{"compound": "hydroxylated m-HfO2(-111) with terminal and bridging OH coverages of 2.3 and 2.3 nm⁻²", "system": "F atom (in F3S; bonded to S; F-S 1.70 Å) of reacted SF4 (split into F3S (on O) and F (on Hf)), θ = 0.76 nm⁻²", "method": "HSE06 ΔSCF on r2SCAN+rVV10 geometries", "remark": "its lab check passed, but had no case like this; other products may be lower", "F 1s binding energy (referenced to the vacuum level of the adsorbate-free surface, calibrated to one measured line) [eV]": 689.86}
{"compound": "hydroxylated (101) face of α-cristobalite SiO2 with 4.9 OH nm⁻² present as single silanols", "system": "gain peak (mostly the O-H stretch of hydrogen-bonded OH bonded to Si) in the infrared difference spectrum (after less before, reacting groups only, field normal to the surface, 20 cm-1 line width) of the step Hf-O-H* + Ti(OMe)4 → Hf-O-Ti(OMe)3* + MeOH (earlier: HfCl4 binds at O-H and loses Cl as HCl, then H2O replaces the grafted group's Cl with OH, releasing HCl (three times)), A_cell = 1.6 nm²", "method": "r2SCAN+rVV10", "remark": "such values missed their lab check in r2SCAN+rVV10; the product may have lower forms", "ν̃_harm [1/cm]": 3090}
{"compound": "bare (110)-oriented molybdenum surface", "system": "C atom (bonded to O and 3 C; C-O 1.44 Å, C-C 1.53 Å; one of 3 alike) of intact adsorbed Hf(OtBu)4, θ = 0.65 nm⁻²", "method": "PBEsol ΔSCF on r2SCAN+rVV10 geometries", "remark": "its lab check passed, but had no case like this", "C 1s binding energy (referenced to the Fermi level, calibrated to one measured line) [eV]": 286.83}
{"compound": "otherwise bare amorphous Al2O3 slab carrying 7.2 adsorbed HCl per nm²", "system": "removal of one surface atom as H2O(g), A = 1.11 nm² per surface cell", "method": "rev-vdW-DF2//r2SCAN+rVV10", "remark": "not checked against measurements; a rebuilt layer, which a real surface needn't reach; an upper bound; one patch of a glass that a learned potential made", "minimum removal energy over the sites sampled, any ligands coming from the surface [eV]": 1.06}